zinc-blende BN, C–Mg defect pair (C_B–Mg_B), charge -2, atom: N with 1 C at 1.41 Å, 2 B at 1.50 to 1.52 Å and 1 Mg at 1.82 Å, 1.4 Å from the defect / r²SCAN / ground-state partial charge on nitrogen from Bader analysis -1.92 e / change in N Bader charge relative to the perfect crystal 0.27 e
aqueous etch step in which HF breaks the Si-O bond of the Sn-silicate cluster Si(OH)₃-OSn(OH)₃, plus 3 explicit H2O, etchant conc. 1 M, proceeding associatively / LC-ωPBE-D3(BJ)/SMD//B3LYP-D4 (remark: this method missed its lab check; the metal has fewer neighbors than in many solids, so may react far more easily than its film; the metal may hold too few waters; forms with a further bridge, which can be much lower, were left out) / activation free energy at 25 °C (largest rise from the reactants or any earlier minimum) 45.8 kJ/mol / log10 of the reaction rate per bond in 1/s from the Eyring equation at 25 °C with 1 M etchant 4.8
N1 Zr1 [Fm-3m], mode I cleavage on (210), zirconium and nitrogen in the top layer of each fracture surface, split between planes spaced 1.03 Å apart / r²SCAN / areal density of broken bonds 25.5 per nm² / longitudinal elastic constant normal to the plane 488 GPa
single B adatom on bare Ti-terminated TiN(111) / RPBE (remark: not checked against measurements; the program warned about an electronic state; the slab's magnetism may be an artefact) / E_ads (vs. isolated atom, negative = bound) -5.235 eV